First-principles data

crystal, symmetry, system, functional, remark, result
Ca5Ir, Pnma, "at the r2SCAN equilibrium geometry, lattice constants ordered c < a < b", r²SCAN + spin-orbit coupling + Boltzmann transport with a constant relaxation time, the same calculation in r2SCAN missed its lab check on Hall coefficients for a constant mean free path, "normal Hall coefficient at 295 K (low field along a, negative for n-type conduction) -11.1 ×10⁻¹⁰ m³/C; ordinary Hall coefficient for B ∥ b and ω_cτ ≪ 1 at 295 K (R_H < 0 for electrons) -2.60 ×10⁻¹⁰ m³/C; ordinary Hall coefficient R_0 in the low-field limit (T = 295 K, H ∥ c, negative for electrons) -7.17 ×10⁻¹⁰ m³/C; ordinary ⟨R_H⟩ (295 K, B → 0, orientation average) -6.97 ×10⁻¹⁰ m³/C"
4H-SiC, -, "iron-for-silicon substitution, 4H polytype, charge -2, spin 2, on the hexagonal site of Si, about Cs symmetry, nucleus: C with 3 Si at 1.82 to 1.83 Å and 1 Fe at 2.04 Å, 2.04 Å from the atom with the most spin", PBEsol on HSE06 geometries, sensitive to the k-mesh, carbon-13 contact hyperfine coupling -1.96 MHz; axial component b of the carbon-13 hyperfine tensor (A∥ = a + 2b) 2.31 MHz; site spin magnetisation (Voronoi-cell integration) 0.107 electrons
InGaZnO4 in a low-density amorphous state at 4.75 g/cm³, -, "O atom (bonded to 1 Ga and 2 Zn at 1.81 to 1.91 Å), quenched sample no. 1, free of defects", HSE06 on r²SCAN geometries, such values missed their lab check; a learned potential made the glass, oxygen-17 quadrupolar coupling C_Q 5.74 MHz
+2 charge state of a peroxide created by self-trapping of holes in a-Ga-Zn-O (Ga-to-Zn ratio of 5 to 1), -, "within a few Å of an O site at E_V, initially d(O–Ga) = 1.83, 1.84 Å and d(O–Zn) = 2.01 Å, E_F = E_C, vs. defect-free film", HSE06 (relaxed in HSE06), "a learned potential made the glass; not checked against measurements, and a related check on crystals missed; one site in one model", formation energy in charge state +2 5.33 eV